First-principles data

triclinic BaCdSeSO8 (space group No. 1) | MACE-MPA-0 (machine-learned potential) | E_mix (ref. BaCdS2O8 and BaCdSe2O8, both R-3): 2.129 meV per atom